Relaxed structures from a DFT study of a Si vacancy near the interface of HfO2/SiO2 on Si0.75Ge0.25(001) strained to Si

They can include metastable forms and reference structures, such as a clean host or a free molecule. Learned potentials proposed many of the starting structures, and made any amorphous part.

A periodic cell (Ge22H4Hf33O130Si99, charge +2), relaxed in r2SCAN:
288
Lattice="10.8885 0 0 0 10.8885 0 1.0626 -0.3853 38.1647" pbc="T T T"
O 3.473 8.138 0.038
O 2.859 2.765 0.115
Si 4.092 3.837 0.204
O 8.515 8.055 0.197
Si 9.596 9.268 0.184
Si 1.611 1.737 0.272
Si 2.244 7.082 0.296
Si 7.536 1.712 0.445
Si 9.154 3.51 0.445
Si 7.281 7.079 0.515
Si 4.395 9.394 0.518
Si 0.409 8.145 1.447
Ge 2.85 0.019 1.502
Si 8.587 0.006 1.608
Si 5.717 2.723 1.583
Ge 8.314 5.31 1.725
Si 3.183 5.485 1.669
Ge 0.083 2.716 1.76
Ge 5.974 8.499 2.241
Si 9.896 6.731 2.814
Si 4.3 1.328 2.86
Ge 1.607 4.181 2.947
Si 1.582 9.488 2.98
Si 6.928 4.022 3.134
Si 9.781 1.234 3.161
Si 4.441 6.82 3.154
Ge 8.367 8.063 4.175
Ge 5.599 10.627 4.158
Ge 2.94 2.659 4.349
Si 8.341 2.62 4.414
Si 0.181 5.427 4.407
Si 2.906 8.105 4.386
Si 0.267 10.781 4.447
Si 5.647 5.378 4.532
Si 6.979 1.168 5.626
Si 1.546 6.754 5.726
Si 9.684 9.451 5.662
Si 1.585 1.298 5.783
Si 4.256 4.006 5.777
Si 9.723 4.012 5.75
Si 7.043 6.763 5.771
Si 4.255 9.436 5.774
Si 2.952 -0.032 7.147
Ge 5.609 2.55 7.066
Si 0.207 2.662 7.14
Si 8.408 5.395 7.137
Si 5.658 8.108 7.147
Ge 11.011 8.055 7.103
Ge 8.349 10.79 7.104
Ge 2.896 5.392 7.152
Si 9.724 1.291 8.482
Si 1.533 4.023 8.537
Ge 6.981 4.003 8.466
Si 4.313 6.731 8.516
Si 7.001 9.449 8.541
Ge 1.526 9.482 8.479
Si 4.284 1.278 8.565
Si 9.704 6.719 8.574
Si 5.683 -0.056 9.917
Si 11.017 -0.081 9.885
Ge 8.347 2.617 9.921
Si 2.942 2.711 9.885
Si 5.623 5.358 9.908
Si 11.086 5.376 9.93
Ge 2.936 8.098 9.914
Si 8.347 8.097 9.93
Si 1.536 1.31 11.102
Si 4.298 4.032 11.34
Si 9.683 4.042 11.255
Si 1.551 6.736 11.301
Si 6.967 6.733 11.258
Si 4.348 9.481 11.252
Si 9.68 9.465 11.329
Si 6.986 1.268 11.374
Ge 2.937 0.028 12.508
Ge 11.041 2.582 12.535
Ge 8.316 5.391 12.697
Si 2.968 5.465 12.683
Ge 5.66 8.102 12.727
Si 11.085 8.106 12.665
Si 8.322 -0.101 12.778
Si 5.651 2.657 12.753
Ge 1.545 4.01 13.854
Si 1.624 9.519 13.865
Si 9.746 1.244 14.046
Si 4.271 1.263 14.062
Si 9.732 6.777 14.058
Si 6.962 4.027 14.162
Si 4.21 6.846 14.173
Ge 7.012 9.446 14.318
Si 2.623 2.453 15.231
Si 10.911 5.144 15.231
Si 0.527 0.109 15.302
Si 8.695 2.89 15.334
Si 3.235 8.709 15.364
Si 5.045 10.355 15.391
Si 5.816 5.697 15.456
Si 8.251 7.766 15.626
O 1.547 1.319 15.699
O 9.808 4.029 15.761
O 7.06 6.68 15.842
H 0.799 5.754 16.326
O 3.036 3.267 16.558
O 8.175 2.12 16.665
O 11.178 10.185 16.697
H 5.31 -0.102 16.791
O 2.46 8.606 16.824
O 5.078 5.394 16.865
O 8.892 8.023 17.104
Si 1.262 9.317 17.701
O 6.487 3.553 17.958
Si 2.579 3.336 18.122
O 10.018 5.862 18.126
Si 7.846 2.689 18.161
O 1.06 3.944 18.218
Si 5.311 4.621 18.272
Si 9.772 7.447 18.367
O 11.207 8.193 18.366
O 9.225 3.427 18.626
O 2.663 1.847 18.707
O 3.828 4.162 18.773
Si 10.494 4.454 18.813
O 1.941 10.23 18.837
O 7.385 1.507 19.128
O 5.946 5.539 19.434
Si 2.049 0.728 19.691
O 8.989 7.706 19.778
O 11.439 1.259 20.037
O 6.642 10.066 20.135
Si 7.504 0.54 20.414
O 10.715 4.721 20.371
O 9.107 0.268 20.558
O 2.916 0.558 21.03
Si 6.38 5.183 20.964
Si 10.364 1.031 21.204
O 7.825 4.523 21.218
Si 9.189 7.988 21.376
Hf 5.98 8.805 21.485
O 5.274 4.155 21.59
O 6.377 6.663 21.647
O 10.368 8.951 21.7
O 7.067 1.206 21.807
O 3.243 5.755 21.818
O 10.013 2.42 22.039
Hf 9.703 4.463 21.995
O 4.127 8.232 22.016
O 9.313 6.581 22.229
O 7.854 8.575 22.201
O 2.845 3.139 22.316
O 1.533 7.691 22.304
Si 3.88 4.364 22.351
O 11.005 0.276 22.488
Si 3 7.185 22.521
O 5.369 10.288 22.737
Hf 3.138 1.038 22.949
O 11.28 4.819 23.296
Hf 0.676 9.233 23.268
O 2.563 9.956 23.441
Hf 7.571 6.65 23.486
Hf 6.564 0.857 23.699
O 4.892 1.97 23.737
O 1.572 1.818 23.88
O 3.828 4.601 24.008
O 6.457 5.024 23.973
Hf 10.418 1.546 24.11
O 8.847 4.872 24.098
O 8.393 1.996 24.158
O 3.335 7.214 24.197
O 5.865 7.632 24.172
Hf 1.829 3.834 24.328
Hf 4.418 9.204 24.284
O 11.446 7.837 24.81
Hf 10.417 6.041 24.887
O 8.717 7.464 24.937
O 10.621 10.614 24.889
Hf 5.022 5.938 25.135
O 6.196 10.161 25.056
O 3.693 0.354 25.2
Hf 7.489 3.619 25.167
O 10.984 3.083 25.411
O 1.365 5.49 25.619
O 6.567 1.687 25.702
Hf 4.526 2.222 25.869
O 2.697 3.024 26.057
O 5.573 4.03 26.085
Hf 2.137 7.33 26.163
O 3.696 8.786 26.182
O 6.679 6.3 26.474
O 3.744 6.038 26.665
O 8.587 9.79 26.674
O 9.777 6.015 26.763
Hf 6.805 -0.222 26.915
Hf 8.284 7.609 26.932
Hf 10.505 10.443 26.94
O 1.436 0.796 27.011
O 1.262 9.138 27.018
Hf 3.001 10.495 27.045
O 7.978 3.779 27.061
O 9.906 1.475 27.195
Hf 0.92 2.736 27.312
O 4.666 0.918 27.503
O 6.486 8.836 27.715
Hf 6.492 4.944 28.04
O 1.914 6.913 28.224
O 9.96 7.964 28.172
O 7.243 1.162 28.348
O 10.37 3.94 28.368
Hf 8.856 2.521 28.533
O 2.225 3.807 28.484
O 4.889 3.7 28.612
Hf 3.36 5.489 28.647
O 8.01 6.193 28.7
Hf 9.943 5.884 28.898
O 5.202 6.415 29.006
O 2.76 9.733 29.007
O 10.601 10.352 29.029
Hf 0.822 8.537 29.124
Hf 5.576 1.909 29.352
O 0.899 1.897 29.507
Hf 5.752 8.349 29.538
O 7.282 3.506 29.565
O 5.385 10.51 29.804
O 3.712 1.542 30.062
O 11.044 6.973 30.282
O 9.252 1.906 30.435
Hf 2.327 2.996 30.369
O 2.873 5.141 30.544
O 7.361 8.203 30.53
Hf 10.876 0.519 30.726
Hf 3.58 10.391 30.655
O 9.52 4.686 30.937
O 0.93 9.396 31.035
O 4.395 8.506 31.05
O 5.843 2.534 31.4
Hf 7.907 3.288 31.546
O 1.93 0.905 31.747
O 1.035 3.716 31.848
Si 7.698 8.445 32.088
O 3.492 3.424 32.239
Si 10.562 4.542 32.153
O 7.081 4.962 32.306
Hf 11.153 7.904 32.273
O 9.878 0.112 32.434
O 2.389 7.25 32.415
O 9.164 7.905 32.377
O 7.441 10.004 32.422
Hf 2.5 5.226 32.613
Si 4.82 2.637 32.665
O 7.821 1.759 32.808
O 11.23 5.858 32.8
O 6.504 7.638 32.941
O 3.192 9.885 32.85
Si 8.398 0.279 33.049
Si 2.731 0.523 33.129
O 4.244 1.166 33.069
O 4.72 5.995 33.124
Hf 4.052 8.003 33.087
O 9.742 3.677 33.298
Si 6.366 5.991 33.288
O 5.438 3.347 34.007
O 11.214 8.707 34.103
O 1.891 0.854 34.439
O 2.455 5.253 34.595
O 8.24 0.06 34.675
O 7.131 5.909 34.745
Si 9.938 3.488 34.936
O 3.41 7.713 34.976
O 11.488 2.963 35.267
O 8.796 2.487 35.469
O 3.477 2.585 35.513
Si 5.109 2.808 35.511
O 9.268 7.483 35.462
Si 10.778 8.13 35.523
Si 1.936 2.021 35.56
O 9.521 4.914 35.592
Si 2.479 6.522 35.584
Si 7.79 1.225 35.686
O 6.18 1.571 35.674
Si 8.422 6.125 35.708
O 11.851 6.993 35.957
O 5.462 3.787 36.787
O 10.836 9.235 36.769
O 1.85 1.294 37.023
O 3.016 5.998 37.043
O 8.096 0.704 37.193
O 7.781 6.19 37.238
H 10.773 3.595 37.334
H 6.235 9.498 37.518

A periodic cell (Ge22H4Hf33O130Si99, charge -2), relaxed in r2SCAN:
288
Lattice="10.8885 0 0 0 10.8885 0 1.0626 -0.3853 38.1647" pbc="T T T"
O 2.834 2.782 0.026
O 8.406 8.071 0.054
Si 4.042 3.874 0.235
Si 9.406 9.361 0.249
Si 1.592 1.758 0.327
Si 1.959 7.055 0.332
Si 4.109 9.294 0.291
Si 7.565 1.778 0.511
Si 9.149 3.608 0.488
Si 7.161 7.107 0.474
Ge 2.858 0.034 1.479
Si 0.214 8.189 1.519
Si 5.703 2.766 1.573
Ge 8.277 5.426 1.733
Si 3.085 5.517 1.655
Ge 0.053 2.738 1.776
Ge 5.726 8.484 1.848
Si 8.261 10.835 1.765
Si 4.428 1.238 2.851
Ge 1.571 4.189 2.967
Si 4.416 6.842 3.034
Si 9.715 6.895 2.963
Si 1.561 9.52 2.963
Si 9.722 1.208 3.089
Si 6.937 4.063 3.13
Ge 6.002 10.464 3.988
Ge 3.019 2.647 4.309
Si 2.954 8.155 4.338
Ge 8.202 8.371 4.337
Si 8.374 2.65 4.396
Si 0.168 5.514 4.404
Si 0.252 10.821 4.433
Si 5.676 5.477 4.48
Si 7.013 1.201 5.619
Si 9.75 4.048 5.741
Si 4.312 4.057 5.727
Si 1.595 6.812 5.71
Si 4.402 9.486 5.667
Si 1.628 1.316 5.751
Si 7.091 6.808 5.808
Si 9.769 9.466 5.757
Ge 5.667 2.608 7.034
Si 3.045 -0.023 7.072
Ge 8.411 -0.023 7.115
Si 0.253 2.69 7.116
Ge 2.943 5.423 7.114
Si 8.436 5.419 7.144
Ge 0.227 8.102 7.144
Si 5.675 8.13 7.149
Si 4.333 1.318 8.522
Si 9.786 1.332 8.502
Ge 7.027 4.031 8.478
Si 1.578 4.06 8.514
Si 4.345 6.758 8.523
Ge 1.637 9.525 8.489
Si 7.044 9.492 8.52
Si 9.758 6.751 8.566
Si 5.725 -0.017 9.895
Si 11.092 -0.046 9.871
Si 2.989 2.739 9.856
Ge 8.396 2.651 9.922
Si 5.667 5.394 9.901
Si 11.13 5.404 9.922
Ge 2.998 8.124 9.93
Si 8.392 8.14 9.91
Si 1.595 1.348 11.105
Si 7.015 6.772 11.247
Si 4.343 4.058 11.327
Si 9.734 4.068 11.258
Si 1.594 6.763 11.305
Si 4.408 9.517 11.258
Si 9.736 9.5 11.317
Si 7.036 1.293 11.368
Ge 2.995 0.059 12.491
Ge 11.092 2.613 12.519
Si 5.694 2.681 12.739
Ge 8.365 5.432 12.668
Si 3.01 5.483 12.678
Ge 5.716 8.14 12.717
Si 11.126 8.136 12.661
Si 8.373 -0.071 12.772
Ge 1.593 4.027 13.87
Si 1.672 9.553 13.864
Si 9.796 1.279 14.048
Si 4.321 1.288 14.064
Si 7.013 4.06 14.141
Si 9.77 6.806 14.063
Si 4.266 6.868 14.165
Ge 7.067 9.475 14.324
Si 2.669 2.458 15.217
Si 10.943 5.166 15.214
Si 0.574 0.14 15.283
Si 8.739 2.931 15.305
Si 3.286 8.728 15.341
Si 5.871 5.72 15.428
Si 5.087 10.368 15.383
Si 8.276 7.791 15.607
O 1.601 1.332 15.751
O 9.845 4.058 15.809
O 7.094 6.701 15.905
H 0.814 5.773 16.332
O 3.089 3.256 16.579
O 8.199 2.17 16.663
O 11.21 10.217 16.705
H 5.324 -0.1 16.797
O 2.507 8.626 16.833
O 5.139 5.371 16.858
O 8.919 8.043 17.119
Si 1.299 9.336 17.669
Si 2.617 3.348 18.114
O 6.504 3.532 18.075
Si 7.886 2.693 18.153
O 10.052 5.884 18.179
O 1.094 3.947 18.25
Si 5.333 4.631 18.264
Si 9.808 7.478 18.35
O 11.243 8.225 18.384
O 9.251 3.437 18.67
O 2.699 1.879 18.767
O 3.849 4.19 18.791
Si 10.526 4.462 18.808
O 1.966 10.238 18.849
O 7.476 1.48 19.125
O 5.95 5.563 19.447
Si 2.067 0.73 19.687
O 9.028 7.729 19.792
O 0.565 1.254 20.057
O 6.665 10.066 20.155
Si 7.534 0.541 20.419
O 10.742 4.707 20.388
O 9.125 0.242 20.635
Si 6.385 5.18 20.959
O 2.918 0.552 21.051
Si 10.394 1.022 21.228
O 7.83 4.526 21.247
Si 9.204 7.981 21.383
Hf 5.997 8.79 21.478
O 5.281 4.153 21.601
O 6.379 6.652 21.668
O 7.064 1.214 21.806
O 3.247 5.753 21.83
O 10.363 8.949 21.768
Hf 9.722 4.457 21.986
O 4.141 8.227 22.034
O 10.034 2.408 22.07
O 9.327 6.571 22.241
O 7.859 8.557 22.211
O 2.849 3.136 22.331
O 1.544 7.69 22.324
Si 3.885 4.36 22.356
O 11.053 0.277 22.511
Si 3.011 7.183 22.535
O 5.396 10.268 22.744
Hf 3.139 1.029 22.954
O 11.288 4.808 23.314
Hf 0.69 9.231 23.3
Hf 7.583 6.63 23.49
O 2.585 9.946 23.461
Hf 6.574 0.849 23.697
O 4.897 1.953 23.743
O 1.587 1.813 23.905
O 3.835 4.597 24.014
O 6.466 5.008 23.981
Hf 10.432 1.537 24.132
O 8.856 4.863 24.118
O 8.405 1.978 24.169
O 3.348 7.207 24.209
O 5.878 7.617 24.194
Hf 1.841 3.827 24.346
Hf 4.437 9.195 24.297
O 11.456 7.827 24.832
Hf 10.422 6.031 24.903
O 8.722 7.451 24.948
O 10.628 10.598 24.904
Hf 5.036 5.924 25.147
O 6.213 10.151 25.061
O 3.709 0.338 25.221
Hf 7.496 3.606 25.177
O 10.994 3.07 25.428
O 1.375 5.48 25.633
O 6.575 1.675 25.706
Hf 4.535 2.196 25.887
O 2.713 3.01 26.068
O 5.58 4.012 26.086
Hf 2.153 7.316 26.184
O 3.711 8.774 26.197
O 6.689 6.28 26.483
O 3.755 6.023 26.668
O 8.591 9.775 26.687
O 9.785 6.003 26.774
Hf 6.806 -0.237 26.931
O 1.447 0.775 27.008
Hf 8.291 7.592 26.951
O 1.277 9.122 27.035
Hf 10.511 10.419 26.966
O 7.989 3.767 27.064
Hf 3.009 10.473 27.077
O 9.912 1.453 27.202
Hf 0.932 2.714 27.34
O 4.687 0.888 27.511
O 6.478 8.828 27.726
Hf 6.505 4.924 28.057
O 1.951 6.914 28.236
O 9.966 7.958 28.178
O 7.256 1.147 28.355
O 10.381 3.924 28.361
O 2.234 3.796 28.482
Hf 8.869 2.504 28.552
O 4.901 3.681 28.608
Hf 3.376 5.471 28.667
O 8.014 6.189 28.704
Hf 9.946 5.861 28.929
O 5.218 6.397 29.01
O 2.765 9.738 29.038
O 10.61 10.34 29.038
Hf 0.826 8.516 29.156
Hf 5.588 1.893 29.382
O 0.911 1.878 29.493
O 7.296 3.491 29.565
Hf 5.739 8.341 29.563
O 5.405 10.513 29.832
O 3.711 1.53 30.042
O 11.066 6.939 30.265
O 9.277 1.9 30.432
Hf 2.332 2.983 30.378
O 2.891 5.116 30.541
O 7.353 8.2 30.531
Hf 3.602 10.385 30.7
Hf 10.887 0.499 30.754
O 9.524 4.692 30.89
O 4.385 8.495 31.055
O 0.895 9.371 31.054
O 5.826 2.539 31.391
Hf 7.912 3.277 31.576
O 1.928 0.875 31.742
O 1.022 3.703 31.816
Si 10.55 4.53 32.126
Si 7.688 8.407 32.102
O 3.474 3.391 32.236
O 7.042 4.955 32.235
O 9.153 7.845 32.336
Hf 11.145 7.897 32.349
O 9.858 0.105 32.425
O 2.375 7.23 32.422
O 7.449 9.96 32.449
Hf 2.494 5.202 32.645
O 7.783 1.709 32.747
Si 4.811 2.615 32.678
O 11.217 5.838 32.78
O 6.476 7.605 32.922
O 3.17 9.852 32.859
O 4.243 1.113 32.99
Si 8.383 0.256 33.079
Si 2.719 0.497 33.148
O 4.693 5.961 33.104
O 9.703 3.639 33.218
Hf 4.021 7.967 33.164
Si 6.346 5.952 33.273
O 5.431 3.32 34
O 11.138 8.759 34.104
O 1.88 0.826 34.439
O 2.398 5.217 34.584
O 8.226 0.076 34.688
O 7.138 5.851 34.681
Si 9.931 3.472 34.906
O 3.368 7.608 34.984
O 11.472 2.924 35.179
O 8.741 2.513 35.371
O 3.461 2.564 35.426
O 9.203 7.495 35.365
Si 5.093 2.803 35.545
O 9.564 4.939 35.453
Si 1.923 1.999 35.585
Si 2.377 6.455 35.639
Si 10.689 8.179 35.559
Si 7.782 1.24 35.732
O 6.166 1.561 35.653
Si 8.424 6.104 35.679
O 11.76 7 35.846
O 5.43 3.806 36.77
O 10.759 9.262 36.773
O 1.842 1.295 37.023
O 2.757 5.856 37.087
O 8.149 0.774 37.205
O 7.787 6.085 37.158
H 5.776 9.479 37.214
H 10.738 3.646 37.335
O 4.006 7.856 37.956

A periodic cell (Ge22H4Hf33O130Si99, charge +2), relaxed in r2SCAN:
288
Lattice="10.8885 0 0 0 10.8885 0 1.0626 -0.3853 38.1647" pbc="T T T"
O 2.803 2.839 0.103
Si 4.044 3.888 0.201
O 8.376 8.13 0.195
Si 9.492 9.304 0.206
Si 1.579 1.797 0.304
Si 2.04 7.083 0.27
Si 4.125 9.428 0.319
Si 7.515 1.821 0.459
Si 9.148 3.603 0.464
Si 7.203 7.056 0.453
Si 0.286 8.171 1.492
Ge 2.842 0.09 1.553
Si 5.692 2.783 1.617
Si 3.103 5.54 1.646
Si 8.506 0.089 1.675
Ge 8.295 5.402 1.734
Ge 0.062 2.788 1.773
Ge 5.641 8.338 1.798
Si 4.294 1.406 2.9
Si 9.823 6.807 2.909
Ge 1.593 4.222 2.96
Si 1.544 9.538 2.972
Si 6.933 4.088 3.135
Si 4.381 6.818 3.129
Si 9.802 1.304 3.172
Ge 7.004 9.86 3.213
Ge 2.964 2.715 4.383
Si 8.336 2.668 4.397
Si 0.184 5.482 4.435
Si 2.917 8.183 4.356
Ge 8.417 8.174 4.376
Si 5.667 5.448 4.53
Si 0.268 10.827 4.47
Ge 6.905 1.095 5.521
Si 1.588 1.35 5.792
Si 4.306 4.051 5.804
Si 9.719 4.051 5.768
Si 1.588 6.796 5.751
Si 7.062 6.802 5.822
Si 9.801 9.466 5.789
Si 4.168 9.403 5.918
Si 5.618 2.558 7.035
Si 0.206 2.7 7.146
Ge 8.359 10.789 7.116
Si 2.97 0.061 7.175
Ge 2.924 5.419 7.166
Si 8.408 5.418 7.168
Ge 0.212 8.08 7.183
Si 5.676 8.138 7.196
Ge 6.998 3.974 8.448
Si 9.728 1.322 8.486
Si 1.545 4.053 8.546
Ge 1.606 9.498 8.533
Si 4.337 1.349 8.572
Si 4.317 6.738 8.567
Si 9.728 6.738 8.6
Si 7.024 9.479 8.581
Si 5.703 -0.017 9.934
Si 11.038 -0.05 9.888
Ge 8.367 2.63 9.938
Si 2.962 2.747 9.895
Si 5.651 5.352 9.907
Si 11.105 5.395 9.952
Ge 2.986 8.124 9.97
Si 8.371 8.115 9.953
Si 1.552 1.341 11.108
Si 9.698 4.064 11.274
Si 6.989 6.742 11.269
Si 1.568 6.755 11.327
Si 4.384 9.518 11.29
Si 9.707 9.487 11.341
Si 7.009 1.291 11.398
Si 4.315 4.054 11.359
Ge 2.954 0.056 12.516
Ge 11.053 2.599 12.545
Ge 8.334 5.414 12.71
Si 2.986 5.483 12.701
Ge 5.687 8.118 12.739
Si 11.103 8.128 12.683
Si 8.343 -0.082 12.794
Si 5.667 2.68 12.767
Ge 1.559 4.023 13.868
Si 1.645 9.542 13.874
Si 4.286 1.287 14.076
Si 9.764 1.261 14.062
Si 9.749 6.796 14.077
Si 6.98 4.047 14.177
Si 4.233 6.865 14.188
Ge 7.037 9.458 14.335
Si 2.638 2.466 15.242
Si 10.927 5.159 15.242
Si 0.543 0.122 15.31
Si 8.708 2.908 15.343
Si 3.254 8.726 15.369
Si 5.063 10.371 15.395
Si 5.83 5.712 15.468
Si 8.263 7.779 15.639
O 1.566 1.328 15.713
O 9.824 4.043 15.773
O 7.071 6.696 15.864
H 0.821 5.764 16.337
O 3.042 3.282 16.571
O 8.185 2.13 16.67
O 11.188 10.193 16.702
H 5.331 -0.077 16.792
O 2.474 8.617 16.826
O 5.088 5.396 16.873
O 8.906 8.036 17.116
Si 1.273 9.323 17.704
O 6.485 3.546 17.969
Si 2.583 3.344 18.134
O 10.027 5.868 18.133
Si 7.849 2.689 18.168
O 1.062 3.948 18.231
Si 5.314 4.621 18.28
Si 9.784 7.453 18.376
O 11.22 8.198 18.372
O 9.224 3.434 18.635
O 2.669 1.855 18.718
O 3.83 4.171 18.785
Si 10.496 4.459 18.821
O 1.952 10.235 18.841
O 7.396 1.502 19.131
O 5.954 5.537 19.442
Si 2.054 0.731 19.697
O 8.997 7.706 19.786
O 11.442 1.256 20.044
O 6.644 10.062 20.138
Si 7.508 0.535 20.419
O 10.713 4.724 20.381
O 9.11 0.261 20.565
O 2.921 0.556 21.036
Si 6.379 5.176 20.973
Si 10.368 1.024 21.21
O 7.822 4.516 21.231
Si 9.187 7.982 21.386
Hf 5.979 8.799 21.487
O 5.27 4.149 21.594
O 6.373 6.656 21.656
O 10.364 8.947 21.715
O 7.067 1.198 21.812
O 3.239 5.748 21.823
O 10.013 2.412 22.046
Hf 9.701 4.456 22.003
O 4.127 8.224 22.026
O 9.31 6.574 22.238
O 7.849 8.568 22.207
O 2.841 3.131 22.322
O 1.531 7.686 22.309
Si 3.876 4.357 22.355
O 11.01 0.27 22.494
Si 2.997 7.177 22.527
O 5.369 10.279 22.742
Hf 3.135 1.03 22.956
O 11.277 4.811 23.304
Hf 0.675 9.225 23.277
O 2.562 9.949 23.447
Hf 7.566 6.639 23.493
Hf 6.562 0.847 23.704
O 4.888 1.958 23.744
O 1.57 1.81 23.888
O 3.824 4.593 24.012
O 6.453 5.012 23.98
Hf 10.415 1.536 24.115
O 8.844 4.861 24.105
O 8.39 1.985 24.164
O 3.331 7.205 24.203
O 5.862 7.62 24.184
Hf 1.827 3.825 24.335
Hf 4.416 9.193 24.29
O 11.443 7.826 24.817
Hf 10.412 6.03 24.895
O 8.712 7.452 24.945
O 10.618 10.603 24.894
Hf 5.019 5.927 25.141
O 6.194 10.149 25.059
O 3.69 0.341 25.211
Hf 7.485 3.607 25.173
O 10.979 3.072 25.416
O 1.36 5.478 25.628
O 6.563 1.674 25.709
Hf 4.522 2.207 25.877
O 2.694 3.011 26.062
O 5.568 4.017 26.091
Hf 2.133 7.318 26.169
O 3.692 8.774 26.189
O 6.674 6.283 26.483
O 3.739 6.027 26.67
O 8.582 9.773 26.68
O 9.769 5.998 26.769
Hf 6.801 -0.241 26.92
Hf 8.278 7.592 26.94
Hf 10.5 10.427 26.945
O 1.431 0.782 27.017
O 1.257 9.124 27.027
O 7.972 3.763 27.069
Hf 2.997 10.481 27.056
O 9.901 1.459 27.199
Hf 0.914 2.721 27.314
O 4.662 0.901 27.512
O 6.479 8.82 27.724
Hf 6.485 4.926 28.048
O 1.909 6.899 28.23
O 9.954 7.947 28.179
O 7.239 1.14 28.356
O 10.365 3.92 28.372
Hf 8.85 2.503 28.536
O 2.217 3.791 28.486
O 4.88 3.679 28.617
Hf 3.354 5.474 28.648
O 8.002 6.176 28.709
Hf 9.934 5.865 28.905
O 5.196 6.397 29.013
O 2.751 9.717 29.019
O 10.595 10.336 29.036
Hf 0.813 8.519 29.132
Hf 5.568 1.888 29.355
O 0.894 1.876 29.517
Hf 5.743 8.333 29.548
O 7.272 3.48 29.568
O 5.375 10.486 29.815
O 3.704 1.517 30.069
O 11.035 6.956 30.288
O 9.244 1.886 30.441
Hf 2.325 2.976 30.365
O 2.87 5.125 30.545
O 7.355 8.206 30.538
Hf 10.869 0.499 30.736
Hf 3.572 10.367 30.669
O 9.508 4.669 30.923
O 0.914 9.375 31.046
O 4.383 8.481 31.063
O 5.833 2.506 31.403
Hf 7.899 3.258 31.547
O 1.921 0.875 31.765
O 1.029 3.703 31.834
Si 10.551 4.523 32.135
Si 7.683 8.425 32.102
O 3.482 3.4 32.24
O 7.057 4.938 32.272
Hf 11.135 7.886 32.286
O 9.863 0.093 32.441
O 2.368 7.231 32.428
O 9.145 7.874 32.389
O 7.428 9.976 32.467
Hf 2.487 5.203 32.606
Si 4.81 2.613 32.667
O 7.802 1.734 32.817
O 11.209 5.837 32.794
O 6.479 7.61 32.933
O 3.186 9.857 32.874
Si 8.389 0.26 33.071
Si 2.723 0.496 33.145
O 4.235 1.142 33.077
O 4.699 5.961 33.12
Hf 4.032 7.973 33.107
O 9.738 3.632 33.266
Si 6.347 5.959 33.264
O 5.427 3.329 34.007
O 11.185 8.719 34.108
O 1.892 0.821 34.464
O 2.399 5.207 34.587
O 8.247 0.063 34.704
O 7.14 5.87 34.703
Si 9.944 3.469 34.907
O 3.39 7.636 34.992
O 11.478 2.928 35.262
O 8.778 2.509 35.463
O 3.472 2.565 35.519
Si 5.101 2.799 35.515
O 9.566 4.921 35.52
O 9.238 7.488 35.455
Si 10.744 8.146 35.53
Si 1.93 1.999 35.572
Si 2.419 6.467 35.586
Si 7.79 1.238 35.7
O 6.176 1.568 35.69
Si 8.435 6.096 35.657
O 11.809 6.999 35.948
O 5.453 3.792 36.784
O 10.793 9.241 36.79
O 1.836 1.293 37.047
O 2.865 5.887 37.063
O 8.108 0.755 37.219
O 7.796 6.09 37.177
H 5.871 9.601 37.293
H 10.772 3.68 37.351
O 4.125 7.898 38.019
